Computed values

In2O3 (amorphous), O atom (neighbours In at 2.06 Å (which has 5 O), In at 2.26 Å (6 O), In at 2.33 Å (6 O), In at 2.37 Å (6 O)), pristine, quenched model 3, 1 eV broadening, energies calibrated against the measured ZnO peak by r2SCAN with a full core hole (remark: such values missed their lab check; a learned potential made the glass) → onset of the O K-edge absorption (where the cross-section reaches 0.25 Mb) 531.36 eV, centroid of the O K-edge absorption (over 528 to 548 eV) 538.03 eV, peak energy of the O K-edge absorption (1st of 3 peaks) 533.2 eV, peak energy of the O K-edge absorption (2nd of 3 peaks) 537.6 eV, peak energy of the O K-edge absorption (3rd of 3 peaks) 545.1 eV